DFT results

Compound & Symmetry & Case & Functional & EA [eV] \\
\hline
InGaSSe & Pmn21 & (100) surface, 7.8 Å film & DFT-HSE06 & 4.38 \\
Ag2SiSe3 & P21/c & (010) surface, 3.4 Å film & r2SCAN+rVV10 & 3.53 \\
K2CuVSe4 & No. 70 & (100)-oriented surface, t_film = 5.5 Å & DFT-PBEsol & 3.69 \\
MgHgS2 & Pmc21 & (010) surface, 21.0 Å film & rSCAN & 4.78 \\